Calculated properties

Compound  Symmetry  Functional  D_calc [g/cm^3]  Energy relative to the most stable decomposition products [meV/atom]  Cohesive energy per atom [eV per atom]  N(EF) [per eV per atom]
Ca5InAl5  P-6m2, hexagonal  r2SCAN  2.67  11  3.17  0.43